Relaxed structures from a DFT study of an adlayer of Cp on Al/Cu-terminated θ-CuAl2(101)

They can include metastable forms and reference structures, such as a clean host or a free molecule. Learned potentials proposed many of the starting structures, and made any amorphous part.

A slab (Al64C5Cu32H5), relaxed in rev-vdW-DF2 with the first 40 atoms held:
106
Lattice="14.366 0 0 -5.9777 13.0633 0 0 0 25" pbc="T T F"
Al 4.841 0.175 6
Al 9.481 1.808 6
Al -0.245 3.441 6
Al 4.395 5.074 6
Al 9.035 6.707 6
Al -0.691 8.339 6
Al 3.949 9.972 6
Al 8.589 11.605 6
Cu 0.677 1.055 6.348
Cu 5.317 2.688 6.348
Cu 9.958 4.321 6.348
Cu 0.232 5.954 6.348
Cu 4.872 7.587 6.348
Cu 9.512 9.22 6.348
Cu -0.214 10.852 6.348
Cu 4.426 12.485 6.348
Al 12.49 0.901 6.696
Al 2.764 2.534 6.696
Al 7.404 4.167 6.696
Al -2.322 5.8 6.696
Al 2.318 7.433 6.696
Al 6.958 9.066 6.696
Al -2.768 10.699 6.696
Al 1.872 12.332 6.696
Al 7.045 1.556 7.896
Al 11.685 3.189 7.896
Al 1.959 4.822 7.896
Al 6.599 6.455 7.896
Al -3.127 8.088 7.896
Al 1.513 9.721 7.896
Al 6.153 11.353 7.896
Al -3.573 12.986 7.896
Cu 4.492 1.402 8.244
Cu 9.132 3.035 8.244
Cu -0.594 4.668 8.244
Cu 4.046 6.301 8.244
Cu 8.686 7.934 8.244
Cu -1.04 9.567 8.244
Cu 3.6 11.2 8.244
Cu 8.24 12.833 8.244
Al 10.006 0.655 8.602
Al 0.314 2.275 8.584
Al 4.956 3.899 8.608
Al 9.603 5.555 8.58
Al -0.142 7.178 8.586
Al 4.501 8.8 8.591
Al 9.14 10.443 8.582
Al -0.562 12.076 8.599
Al 12.465 0.858 9.742
Al 7.396 4.162 9.715
Al 2.74 2.471 9.764
Al -2.34 5.752 9.762
Al 2.3 7.368 9.759
Al 6.941 9.033 9.757
Al -2.793 10.641 9.757
Al 1.863 12.277 9.824
Cu 3.635 0.088 10.145
Cu -1.444 3.365 10.14
Cu 3.192 4.986 10.142
Cu 7.834 6.657 10.124
Cu -1.904 8.254 10.149
Cu 2.742 9.877 10.134
Cu 7.374 11.535 10.145
Cu 8.269 1.751 10.257
Al 5.725 1.508 10.535
Al 10.368 3.182 10.519
Al 0.645 4.777 10.504
Al 5.268 6.471 10.48
Al 9.913 8.07 10.508
Al 0.196 9.633 10.47
Al 4.808 11.335 10.533
Al -4.896 12.955 10.507
Al 10.022 0.619 11.642
Al 0.256 2.214 11.647
Al 4.905 3.872 11.624
Al -0.658 11.956 11.588
Al 9.498 5.497 11.651
Al -0.224 7.082 11.659
Al 4.423 8.765 11.665
Al 9.061 10.381 11.655
Cu 12.116 1.997 12.025
Cu 2.367 3.598 12.032
Cu 6.958 5.321 11.971
Cu -2.754 6.885 12.039
Cu 1.898 8.447 12.028
Cu 6.533 10.159 12.031
Cu -3.19 11.77 12.031
Cu 7.444 0.291 12.125
Al 7.494 2.984 12.313
Al 12.061 4.503 12.34
Al 1.781 10.889 12.326
Al 6.549 12.669 12.334
Al 2.767 1.207 12.355
Al 2.322 6.081 12.352
Al 6.965 7.779 12.351
Al -2.773 9.385 12.356
C 7.35 0.981 14.336
C 7.325 2.43 14.391
H 6.473 0.351 14.479
C 8.703 0.582 14.47
H 3.076 12.617 14.538
C 9.513 1.739 14.591
C 8.685 2.867 14.565
H 10.596 1.75 14.688
H 6.444 3.015 14.66
H 9.003 3.903 14.674

A slab (Al64C5Cu32H5), relaxed in rev-vdW-DF2 with the first 40 atoms held:
106
Lattice="14.366 0 0 -5.9777 13.0633 0 0 0 25" pbc="T T F"
Al 4.841 0.175 6
Al 9.481 1.808 6
Al -0.245 3.441 6
Al 4.395 5.074 6
Al 9.035 6.707 6
Al -0.691 8.339 6
Al 3.949 9.972 6
Al 8.589 11.605 6
Cu 0.677 1.055 6.348
Cu 5.317 2.688 6.348
Cu 9.958 4.321 6.348
Cu 0.232 5.954 6.348
Cu 4.872 7.587 6.348
Cu 9.512 9.22 6.348
Cu -0.214 10.852 6.348
Cu 4.426 12.485 6.348
Al 12.49 0.901 6.696
Al 2.764 2.534 6.696
Al 7.404 4.167 6.696
Al -2.322 5.8 6.696
Al 2.318 7.433 6.696
Al 6.958 9.066 6.696
Al -2.768 10.699 6.696
Al 1.872 12.332 6.696
Al 7.045 1.556 7.896
Al 11.685 3.189 7.896
Al 1.959 4.822 7.896
Al 6.599 6.455 7.896
Al -3.127 8.088 7.896
Al 1.513 9.721 7.896
Al 6.153 11.353 7.896
Al -3.573 12.986 7.896
Cu 4.492 1.402 8.244
Cu 9.132 3.035 8.244
Cu -0.594 4.668 8.244
Cu 4.046 6.301 8.244
Cu 8.686 7.934 8.244
Cu -1.04 9.567 8.244
Cu 3.6 11.2 8.244
Cu 8.24 12.833 8.244
Al 10.007 0.656 8.603
Al 0.314 2.275 8.584
Al 4.955 3.899 8.608
Al 9.603 5.556 8.579
Al -0.142 7.178 8.586
Al 4.503 8.799 8.59
Al 9.14 10.444 8.582
Al -0.563 12.076 8.598
Al 12.465 0.859 9.743
Al 7.394 4.161 9.715
Al 2.741 2.472 9.764
Al -2.34 5.752 9.762
Al 2.301 7.368 9.758
Al 6.941 9.033 9.758
Al -2.794 10.64 9.758
Al 1.862 12.277 9.819
Cu 3.634 0.088 10.143
Cu -1.441 3.365 10.141
Cu 3.195 4.986 10.143
Cu 7.834 6.656 10.125
Cu -1.903 8.254 10.148
Cu 2.743 9.876 10.133
Cu 7.373 11.536 10.147
Cu 8.269 1.751 10.261
Al 5.723 1.513 10.534
Al 10.372 3.181 10.516
Al 0.648 4.776 10.505
Al 5.269 6.469 10.48
Al 9.914 8.073 10.508
Al 0.198 9.633 10.473
Al 4.806 11.338 10.535
Al -4.896 12.956 10.508
Al 0.259 2.215 11.648
Al 4.916 3.87 11.626
Al 9.504 5.498 11.644
Al -0.658 11.956 11.585
Al 10.018 0.622 11.651
Al -0.222 7.082 11.659
Al 4.423 8.765 11.665
Al 9.061 10.383 11.656
Cu 12.116 1.998 12.027
Cu 2.373 3.598 12.033
Cu 6.961 5.318 11.973
Cu -2.752 6.887 12.039
Cu 1.899 8.448 12.028
Cu 6.533 10.16 12.032
Cu -3.189 11.77 12.03
Cu 7.436 0.292 12.121
Al 7.536 2.99 12.329
Al 12.065 4.505 12.339
Al 1.796 10.894 12.324
Al 6.545 12.67 12.338
Al 2.773 1.208 12.354
Al 2.327 6.083 12.352
Al 6.964 7.778 12.352
Al -2.772 9.386 12.356
C 7.389 0.875 14.353
C 7.161 2.294 14.401
H 6.614 0.127 14.514
C 8.792 0.666 14.463
C 8.447 2.928 14.526
H 3.304 12.758 14.524
C 9.432 1.921 14.553
H 10.505 2.087 14.621
H 6.198 2.765 14.597
H 8.611 3.995 14.666

A slab (Al64C5Cu32H5), relaxed in rev-vdW-DF2 with the first 40 atoms held:
106
Lattice="14.366 0 0 -5.9777 13.0633 0 0 0 25" pbc="T T F"
Al 4.841 0.175 6
Al 9.481 1.808 6
Al -0.245 3.441 6
Al 4.395 5.074 6
Al 9.035 6.707 6
Al -0.691 8.339 6
Al 3.949 9.972 6
Al 8.589 11.605 6
Cu 0.677 1.055 6.348
Cu 5.317 2.688 6.348
Cu 9.958 4.321 6.348
Cu 0.232 5.954 6.348
Cu 4.872 7.587 6.348
Cu 9.512 9.22 6.348
Cu -0.214 10.852 6.348
Cu 4.426 12.485 6.348
Al 12.49 0.901 6.696
Al 2.764 2.534 6.696
Al 7.404 4.167 6.696
Al -2.322 5.8 6.696
Al 2.318 7.433 6.696
Al 6.958 9.066 6.696
Al -2.768 10.699 6.696
Al 1.872 12.332 6.696
Al 7.045 1.556 7.896
Al 11.685 3.189 7.896
Al 1.959 4.822 7.896
Al 6.599 6.455 7.896
Al -3.127 8.088 7.896
Al 1.513 9.721 7.896
Al 6.153 11.353 7.896
Al -3.573 12.986 7.896
Cu 4.492 1.402 8.244
Cu 9.132 3.035 8.244
Cu -0.594 4.668 8.244
Cu 4.046 6.301 8.244
Cu 8.686 7.934 8.244
Cu -1.04 9.567 8.244
Cu 3.6 11.2 8.244
Cu 8.24 12.833 8.244
Al 10.04 0.642 8.584
Al 0.315 2.266 8.608
Al 4.963 3.923 8.579
Al 9.584 5.545 8.586
Al -0.137 7.167 8.59
Al 4.5 8.811 8.582
Al 9.163 10.443 8.598
Al -0.611 12.086 8.603
Al 2.754 2.528 9.715
Al 1.847 12.289 9.743
Al 12.467 0.839 9.764
Al 7.386 4.12 9.762
Al -2.339 5.735 9.758
Al 2.301 7.4 9.758
Al 6.933 9.008 9.757
Al -2.778 10.644 9.82
Cu 8.284 1.732 10.141
Cu -1.445 3.353 10.143
Cu 3.194 5.023 10.125
Cu 7.823 6.621 10.149
Cu -1.897 8.243 10.133
Cu 2.733 9.903 10.146
Cu 7.382 11.518 10.143
Cu 3.629 0.118 10.261
Al 5.731 1.548 10.517
Al 10.373 3.144 10.504
Al 0.629 4.836 10.48
Al 5.273 6.44 10.508
Al 9.924 8.001 10.472
Al 0.166 9.705 10.535
Al 4.83 11.323 10.508
Al -4.894 12.943 10.534
Al 9.984 0.582 11.648
Al 0.275 2.237 11.626
Al 4.863 3.865 11.644
Al 9.069 10.323 11.585
Al 9.504 5.449 11.659
Al -0.217 7.132 11.665
Al 4.421 8.75 11.656
Al -0.599 12.053 11.65
Cu 7.477 0.365 12.026
Cu 12.098 1.965 12.032
Cu 2.321 3.685 11.973
Cu 6.974 5.254 12.038
Cu -2.741 6.815 12.028
Cu 1.893 8.527 12.032
Cu 6.537 10.138 12.03
Cu -3.18 11.723 12.121
Al 2.893 1.356 12.328
Al 7.425 2.872 12.338
Al -2.845 9.26 12.324
Al 1.906 11.037 12.337
Al 12.052 4.45 12.352
Al 2.324 6.145 12.352
Al 6.953 7.753 12.356
Al 6.52 12.638 12.354
C 2.539 0.67 14.401
C -3.22 12.311 14.35
C 3.828 1.295 14.53
H -1.335 11.121 14.522
H -4 11.569 14.512
C -1.818 12.095 14.462
C 4.806 0.283 14.555
H 5.88 0.442 14.624
H 1.578 1.145 14.603
H 4 2.362 14.666

A slab (Al64C5Cu32H5), relaxed in rev-vdW-DF2 with the first 40 atoms held:
106
Lattice="14.366 0 0 -5.9777 13.0633 0 0 0 25" pbc="T T F"
Al 4.841 0.175 6
Al 9.481 1.808 6
Al -0.245 3.441 6
Al 4.395 5.074 6
Al 9.035 6.707 6
Al -0.691 8.339 6
Al 3.949 9.972 6
Al 8.589 11.605 6
Cu 0.677 1.055 6.348
Cu 5.317 2.688 6.348
Cu 9.958 4.321 6.348
Cu 0.232 5.954 6.348
Cu 4.872 7.587 6.348
Cu 9.512 9.22 6.348
Cu -0.214 10.852 6.348
Cu 4.426 12.485 6.348
Al 12.49 0.901 6.696
Al 2.764 2.534 6.696
Al 7.404 4.167 6.696
Al -2.322 5.8 6.696
Al 2.318 7.433 6.696
Al 6.958 9.066 6.696
Al -2.768 10.699 6.696
Al 1.872 12.332 6.696
Al 7.045 1.556 7.896
Al 11.685 3.189 7.896
Al 1.959 4.822 7.896
Al 6.599 6.455 7.896
Al -3.127 8.088 7.896
Al 1.513 9.721 7.896
Al 6.153 11.353 7.896
Al -3.573 12.986 7.896
Cu 4.492 1.402 8.244
Cu 9.132 3.035 8.244
Cu -0.594 4.668 8.244
Cu 4.046 6.301 8.244
Cu 8.686 7.934 8.244
Cu -1.04 9.567 8.244
Cu 3.6 11.2 8.244
Cu 8.24 12.833 8.244
Al 10.007 0.656 8.603
Al 0.314 2.275 8.584
Al 4.955 3.899 8.608
Al 9.603 5.556 8.579
Al -0.142 7.178 8.586
Al 4.503 8.799 8.59
Al 9.14 10.444 8.582
Al -0.563 12.076 8.598
Al 12.465 0.859 9.743
Al 7.393 4.16 9.715
Al 2.741 2.472 9.763
Al -2.34 5.753 9.762
Al 2.301 7.368 9.758
Al 6.941 9.033 9.758
Al -2.794 10.641 9.757
Al 1.862 12.277 9.819
Cu 3.634 0.088 10.143
Cu -1.441 3.365 10.141
Cu 3.195 4.986 10.143
Cu 7.834 6.656 10.125
Cu -1.903 8.254 10.149
Cu 2.743 9.877 10.133
Cu 7.373 11.537 10.147
Cu 8.269 1.751 10.261
Al 5.724 1.514 10.534
Al 10.371 3.181 10.516
Al 0.648 4.777 10.505
Al 5.269 6.469 10.48
Al 9.913 8.073 10.508
Al 0.198 9.634 10.473
Al 4.806 11.339 10.536
Al -4.896 12.956 10.508
Al 0.259 2.215 11.648
Al 4.918 3.869 11.627
Al 9.504 5.498 11.643
Al -0.657 11.957 11.585
Al 10.018 0.623 11.652
Al -0.222 7.082 11.659
Al 4.423 8.765 11.665
Al 9.061 10.383 11.656
Cu 12.116 1.998 12.027
Cu 2.373 3.598 12.032
Cu 6.961 5.318 11.973
Cu -2.751 6.887 12.039
Cu 1.899 8.449 12.028
Cu 6.533 10.16 12.032
Cu -3.189 11.771 12.03
Cu 7.436 0.293 12.121
Al 7.542 2.991 12.33
Al 12.066 4.505 12.338
Al 1.797 10.895 12.323
Al 6.545 12.67 12.338
Al 2.773 1.208 12.353
Al 2.327 6.083 12.352
Al 6.964 7.778 12.352
Al -2.772 9.386 12.356
C 7.397 0.867 14.354
C 7.154 2.283 14.402
H 6.631 0.111 14.517
C 8.803 0.674 14.463
C 8.432 2.932 14.524
H 3.326 12.772 14.524
C 9.429 1.935 14.551
H 10.5 2.114 14.617
H 6.184 2.744 14.592
H 8.584 4.001 14.667

A slab (Al64C5Cu32H5), relaxed in rev-vdW-DF2 with the first 40 atoms held:
106
Lattice="14.366 0 0 -5.9777 13.0633 0 0 0 25" pbc="T T F"
Al 4.841 0.175 6
Al 9.481 1.808 6
Al -0.245 3.441 6
Al 4.395 5.074 6
Al 9.035 6.707 6
Al -0.691 8.339 6
Al 3.949 9.972 6
Al 8.589 11.605 6
Cu 0.677 1.055 6.348
Cu 5.317 2.688 6.348
Cu 9.958 4.321 6.348
Cu 0.232 5.954 6.348
Cu 4.872 7.587 6.348
Cu 9.512 9.22 6.348
Cu -0.214 10.852 6.348
Cu 4.426 12.485 6.348
Al 12.49 0.901 6.696
Al 2.764 2.534 6.696
Al 7.404 4.167 6.696
Al -2.322 5.8 6.696
Al 2.318 7.433 6.696
Al 6.958 9.066 6.696
Al -2.768 10.699 6.696
Al 1.872 12.332 6.696
Al 7.045 1.556 7.896
Al 11.685 3.189 7.896
Al 1.959 4.822 7.896
Al 6.599 6.455 7.896
Al -3.127 8.088 7.896
Al 1.513 9.721 7.896
Al 6.153 11.353 7.896
Al -3.573 12.986 7.896
Cu 4.492 1.402 8.244
Cu 9.132 3.035 8.244
Cu -0.594 4.668 8.244
Cu 4.046 6.301 8.244
Cu 8.686 7.934 8.244
Cu -1.04 9.567 8.244
Cu 3.6 11.2 8.244
Cu 8.24 12.833 8.244
Al 10.031 0.646 8.582
Al 0.329 2.279 8.598
Al 4.92 3.921 8.602
Al 9.594 5.541 8.584
Al -0.13 7.165 8.608
Al 4.517 8.821 8.579
Al 9.138 10.444 8.587
Al -0.583 12.065 8.59
Al 7.379 4.124 9.743
Al 2.309 7.426 9.716
Al 12.464 0.843 9.757
Al 2.754 2.479 9.821
Al -2.345 5.738 9.764
Al 6.94 9.019 9.761
Al -2.785 10.634 9.758
Al 1.855 12.299 9.758
Cu 3.634 0.079 10.133
Cu 8.265 1.739 10.146
Cu -1.452 3.354 10.143
Cu 7.838 6.631 10.141
Cu -1.892 8.252 10.143
Cu 2.748 9.922 10.125
Cu 7.377 11.52 10.149
Cu 3.183 5.016 10.261
Al 5.698 1.54 10.535
Al 10.362 3.158 10.508
Al 0.638 4.777 10.533
Al 5.284 6.447 10.517
Al 9.926 8.042 10.504
Al 0.183 9.735 10.48
Al 4.827 11.338 10.508
Al -4.888 12.899 10.472
Al 0.234 2.159 11.586
Al 4.933 3.887 11.648
Al 9.537 5.481 11.647
Al -0.174 7.136 11.625
Al 4.416 8.763 11.645
Al 9.953 0.585 11.655
Al 9.057 10.348 11.659
Al -0.663 12.03 11.665
Cu 7.425 0.362 12.032
Cu 12.069 1.973 12.03
Cu 7.03 5.264 12.026
Cu -2.716 6.864 12.032
Cu 1.874 8.583 11.973
Cu 6.528 10.152 12.039
Cu -3.187 11.714 12.028
Cu 2.354 3.557 12.122
Al 2.685 1.095 12.325
Al 7.437 2.872 12.337
Al 2.431 6.251 12.327
Al 6.977 7.771 12.338
Al 12.05 4.474 12.354
Al -2.761 9.348 12.352
Al 1.879 11.044 12.352
Al 6.508 12.651 12.356
C 2.305 4.162 14.347
C 2.115 5.59 14.4
H 4.165 2.934 14.523
H 1.51 3.436 14.507
C 3.701 3.917 14.462
C 3.417 6.186 14.539
C 4.373 5.156 14.563
H 5.45 5.292 14.636
H 1.167 6.083 14.618
H 3.611 7.25 14.669

A slab (Al64C10Cu32H10), relaxed in rev-vdW-DF2 with the first 40 atoms held:
116
Lattice="14.366 0 0 -5.9777 13.0633 0 0 0 25" pbc="T T F"
Al 4.841 0.175 6
Al 9.481 1.808 6
Al -0.245 3.441 6
Al 4.395 5.074 6
Al 9.035 6.707 6
Al -0.691 8.339 6
Al 3.949 9.972 6
Al 8.589 11.605 6
Cu 0.677 1.055 6.348
Cu 5.317 2.688 6.348
Cu 9.958 4.321 6.348
Cu 0.232 5.954 6.348
Cu 4.872 7.587 6.348
Cu 9.512 9.22 6.348
Cu -0.214 10.852 6.348
Cu 4.426 12.485 6.348
Al 12.49 0.901 6.696
Al 2.764 2.534 6.696
Al 7.404 4.167 6.696
Al -2.322 5.8 6.696
Al 2.318 7.433 6.696
Al 6.958 9.066 6.696
Al -2.768 10.699 6.696
Al 1.872 12.332 6.696
Al 7.045 1.556 7.896
Al 11.685 3.189 7.896
Al 1.959 4.822 7.896
Al 6.599 6.455 7.896
Al -3.127 8.088 7.896
Al 1.513 9.721 7.896
Al 6.153 11.353 7.896
Al -3.573 12.986 7.896
Cu 4.492 1.402 8.244
Cu 9.132 3.035 8.244
Cu -0.594 4.668 8.244
Cu 4.046 6.301 8.244
Cu 8.686 7.934 8.244
Cu -1.04 9.567 8.244
Cu 3.6 11.2 8.244
Cu 8.24 12.833 8.244
Al 10.003 0.657 8.593
Al 0.331 2.277 8.594
Al 4.924 3.911 8.62
Al 9.604 5.552 8.576
Al -0.139 7.169 8.603
Al 4.514 8.813 8.582
Al 9.132 10.445 8.581
Al -0.567 12.066 8.602
Al 12.459 0.849 9.739
Al 7.39 4.164 9.698
Al 2.309 7.411 9.707
Al 2.75 2.465 9.821
Al -2.342 5.741 9.765
Al 6.943 9.033 9.76
Al -2.792 10.626 9.755
Al 1.865 12.29 9.819
Cu 3.63 0.071 10.132
Cu -1.449 3.357 10.136
Cu 7.839 6.658 10.117
Cu -1.904 8.248 10.142
Cu 2.744 9.906 10.114
Cu 7.364 11.528 10.146
Cu 3.183 5.006 10.25
Cu 8.257 1.758 10.256
Al 0.185 9.681 10.443
Al 10.364 3.18 10.517
Al 0.64 4.761 10.525
Al 5.274 6.485 10.489
Al 9.918 8.055 10.505
Al 4.805 11.344 10.532
Al -4.892 12.897 10.47
Al 5.702 1.512 10.557
Al 10.01 0.62 11.642
Al 0.246 2.158 11.581
Al 4.956 3.901 11.612
Al 9.511 5.496 11.649
Al -0.205 7.106 11.632
Al -0.676 11.973 11.61
Al 4.4 8.777 11.661
Al 9.041 10.352 11.666
Cu 12.109 1.99 12.022
Cu 6.996 5.331 11.968
Cu -2.739 6.872 12.038
Cu 1.863 8.515 11.95
Cu 6.516 10.163 12.039
Cu -3.199 11.708 12.027
Cu 7.435 0.302 12.119
Cu 2.366 3.548 12.12
Al 2.674 1.084 12.331
Al 7.502 2.988 12.316
Al 12.056 4.49 12.344
Al 2.395 6.203 12.319
Al 6.968 7.789 12.345
Al 1.77 10.909 12.337
Al 6.538 12.665 12.342
Al -2.775 9.348 12.36
C 7.393 0.952 14.344
C 7.314 2.396 14.398
C 2.235 4.224 14.353
C 2.172 5.668 14.406
H 6.544 0.287 14.497
C 8.762 0.603 14.466
H 1.375 3.569 14.481
C 3.598 3.859 14.492
H 3.175 12.651 14.525
C 9.528 1.789 14.58
H 3.966 2.836 14.553
C 8.658 2.886 14.56
C 4.376 5.037 14.609
C 3.519 6.144 14.575
H 1.272 6.236 14.647
H 10.611 1.841 14.662
H 6.413 2.946 14.67
H 8.938 3.933 14.667
H 5.46 5.089 14.694
H 3.809 7.188 14.68

A slab (Al64C10Cu32H10), relaxed in rev-vdW-DF2 with the first 40 atoms held:
116
Lattice="14.366 0 0 -5.9777 13.0633 0 0 0 25" pbc="T T F"
Al 4.841 0.175 6
Al 9.481 1.808 6
Al -0.245 3.441 6
Al 4.395 5.074 6
Al 9.035 6.707 6
Al -0.691 8.339 6
Al 3.949 9.972 6
Al 8.589 11.605 6
Cu 0.677 1.055 6.348
Cu 5.317 2.688 6.348
Cu 9.958 4.321 6.348
Cu 0.232 5.954 6.348
Cu 4.872 7.587 6.348
Cu 9.512 9.22 6.348
Cu -0.214 10.852 6.348
Cu 4.426 12.485 6.348
Al 12.49 0.901 6.696
Al 2.764 2.534 6.696
Al 7.404 4.167 6.696
Al -2.322 5.8 6.696
Al 2.318 7.433 6.696
Al 6.958 9.066 6.696
Al -2.768 10.699 6.696
Al 1.872 12.332 6.696
Al 7.045 1.556 7.896
Al 11.685 3.189 7.896
Al 1.959 4.822 7.896
Al 6.599 6.455 7.896
Al -3.127 8.088 7.896
Al 1.513 9.721 7.896
Al 6.153 11.353 7.896
Al -3.573 12.986 7.896
Cu 4.492 1.402 8.244
Cu 9.132 3.035 8.244
Cu -0.594 4.668 8.244
Cu 4.046 6.301 8.244
Cu 8.686 7.934 8.244
Cu -1.04 9.567 8.244
Cu 3.6 11.2 8.244
Cu 8.24 12.833 8.244
Al 10.044 0.649 8.582
Al 0.299 2.28 8.581
Al 4.966 3.901 8.602
Al 9.556 5.556 8.594
Al -0.117 7.176 8.593
Al 4.479 8.809 8.621
Al 9.159 10.45 8.577
Al -0.586 12.067 8.603
Al -2.353 5.747 9.739
Al 6.944 9.064 9.698
Al 1.861 12.308 9.708
Al 12.474 0.869 9.759
Al 2.74 2.461 9.754
Al 7.397 4.126 9.823
Al 2.303 7.363 9.818
Al -2.788 10.639 9.765
Cu 3.628 0.082 10.143
Cu 8.275 1.741 10.116
Cu -1.469 3.363 10.146
Cu 3.185 4.969 10.131
Cu -1.896 8.255 10.135
Cu 7.394 11.557 10.116
Cu 7.81 6.657 10.255
Cu 2.735 9.904 10.252
Al 5.716 1.514 10.442
Al 10.337 3.18 10.531
Al 0.641 4.731 10.471
Al 9.916 8.08 10.518
Al 0.193 9.662 10.525
Al 4.829 11.386 10.487
Al -4.892 12.953 10.506
Al 5.256 6.411 10.56
Al 4.856 3.807 11.611
Al 9.564 5.517 11.64
Al -0.2 7.056 11.578
Al 4.507 8.803 11.614
Al -0.646 12.003 11.634
Al 9.935 0.614 11.658
Al 0.207 2.186 11.665
Al 9.064 10.395 11.654
Cu 7.396 0.347 11.954
Cu 12.049 2 12.039
Cu 2.333 3.543 12.027
Cu -2.704 6.888 12.023
Cu 6.548 10.235 11.966
Cu -3.182 11.77 12.039
Cu 6.988 5.203 12.125
Cu 1.915 8.445 12.117
Al 7.293 2.743 12.336
Al 12.071 4.501 12.341
Al 2.235 5.984 12.329
Al 7.056 7.894 12.31
Al -2.755 9.388 12.346
Al 1.971 11.102 12.332
Al 6.525 12.691 12.344
Al 2.76 1.183 12.36
C 6.879 5.927 14.344
C 6.945 7.377 14.395
C 1.83 9.032 14.362
C 1.614 10.454 14.411
H 5.965 5.35 14.475
C 8.203 5.446 14.484
H 3.701 7.832 14.54
H 1.047 8.289 14.506
C 3.229 8.812 14.486
H 8.49 4.399 14.556
C 9.083 6.553 14.609
C 8.329 7.728 14.579
C 3.879 10.061 14.585
H 0.654 10.932 14.606
C 2.903 11.075 14.551
H 10.164 6.495 14.712
H 6.107 8.009 14.695
H 8.711 8.743 14.677
H 4.952 10.228 14.65
H 3.078 12.143 14.678

A slab (Al64C10Cu32H10), relaxed in rev-vdW-DF2 with the first 40 atoms held:
116
Lattice="14.366 0 0 -5.9777 13.0633 0 0 0 25" pbc="T T F"
Al 4.841 0.175 6
Al 9.481 1.808 6
Al -0.245 3.441 6
Al 4.395 5.074 6
Al 9.035 6.707 6
Al -0.691 8.339 6
Al 3.949 9.972 6
Al 8.589 11.605 6
Cu 0.677 1.055 6.348
Cu 5.317 2.688 6.348
Cu 9.958 4.321 6.348
Cu 0.232 5.954 6.348
Cu 4.872 7.587 6.348
Cu 9.512 9.22 6.348
Cu -0.214 10.852 6.348
Cu 4.426 12.485 6.348
Al 12.49 0.901 6.696
Al 2.764 2.534 6.696
Al 7.404 4.167 6.696
Al -2.322 5.8 6.696
Al 2.318 7.433 6.696
Al 6.958 9.066 6.696
Al -2.768 10.699 6.696
Al 1.872 12.332 6.696
Al 7.045 1.556 7.896
Al 11.685 3.189 7.896
Al 1.959 4.822 7.896
Al 6.599 6.455 7.896
Al -3.127 8.088 7.896
Al 1.513 9.721 7.896
Al 6.153 11.353 7.896
Al -3.573 12.986 7.896
Cu 4.492 1.402 8.244
Cu 9.132 3.035 8.244
Cu -0.594 4.668 8.244
Cu 4.046 6.301 8.244
Cu 8.686 7.934 8.244
Cu -1.04 9.567 8.244
Cu 3.6 11.2 8.244
Cu 8.24 12.833 8.244
Al 10.033 0.637 8.603
Al 0.32 2.282 8.582
Al 4.938 3.913 8.581
Al 9.604 5.535 8.602
Al -0.169 7.189 8.593
Al 4.524 8.809 8.594
Al 9.118 10.442 8.62
Al -0.568 12.084 8.576
Al 12.481 0.879 9.707
Al 2.287 7.38 9.739
Al -2.782 10.695 9.699
Al 2.749 2.501 9.76
Al 7.379 4.095 9.754
Al -2.329 5.758 9.82
Al 6.943 8.996 9.82
Al 1.852 12.272 9.765
Cu 3.644 0.126 10.117
Cu 8.267 1.716 10.142
Cu -1.45 3.374 10.114
Cu 3.17 4.996 10.146
Cu 7.824 6.603 10.131
Cu 2.744 9.888 10.136
Cu -1.916 8.29 10.256
Cu 7.375 11.537 10.251
Al 10.357 3.149 10.442
Al 5.723 1.523 10.505
Al 0.61 4.813 10.532
Al 5.279 6.365 10.47
Al 0.191 9.712 10.518
Al 4.833 11.292 10.525
Al -4.899 13.017 10.489
Al 9.895 8.043 10.557
Al 9.966 0.575 11.631
Al 9.495 5.44 11.61
Al -0.163 7.151 11.643
Al 4.439 8.688 11.58
Al 9.148 10.433 11.611
Al -0.662 12.027 11.65
Al 0.206 2.245 11.661
Al 4.846 3.82 11.666
Cu 7.433 0.34 12.038
Cu 12.035 1.982 11.951
Cu 2.321 3.631 12.039
Cu 6.972 5.176 12.027
Cu 1.936 8.521 12.023
Cu -3.178 11.863 11.968
Cu -2.739 6.833 12.121
Cu 6.559 10.078 12.12
Al 2.772 1.257 12.346
Al 11.939 4.377 12.337
Al 2.343 6.133 12.342
Al 6.869 7.615 12.331
Al -2.674 9.52 12.316
Al 1.882 11.021 12.345
Al 6.585 12.732 12.323
Al 7.397 2.816 12.36
C -2.802 7.497 14.344
C -2.856 8.943 14.398
C 6.427 10.733 14.353
C 6.33 12.174 14.406
H -1.068 6.103 14.532
H 10.702 6.847 14.491
C -1.44 7.125 14.471
H 5.581 10.058 14.482
C 7.798 10.398 14.497
C -0.654 8.298 14.588
C -1.504 9.409 14.565
H 8.187 9.383 14.558
C 8.549 11.592 14.616
H 5.416 12.722 14.636
C 7.666 12.68 14.578
H 13.909 0.667 14.688
H 0.43 8.331 14.675
H -3.747 9.509 14.673
H -1.207 10.451 14.672
H -4.735 11.668 14.703
